DFT results

We ran r2SCAN meta-GGA on YbY<sub>2</sub>S<sub>4</sub> [No. 122] and found that its calculated least direct gap is 0.37 eV and its calculated band gap with spin-orbit coupling is 0.08 eV.
When Rb2TlGa3F12 [R-3m] is calculated with r2SCAN meta-GGA, the mean electron mass is 1.50 m_e.
We ran r2SCAN with spin–orbit coupling on RbSr(BH<sub>4</sub>)<sub>3</sub> [No. 33] and found that its valence spin splitting is 0.00 meV and its conduction spin splitting is 0.00 meV.
When Ba<sub>3</sub>Au<sub>3</sub>Ga [No. 12] is calculated with r2SCAN meta-GGA, the nearest neighbours (Au–Ga) is 2.55 Å, the nearest neighbours (Au–Au) is 3.09 Å and the nearest neighbours (Ba–Au) is 3.41 Å.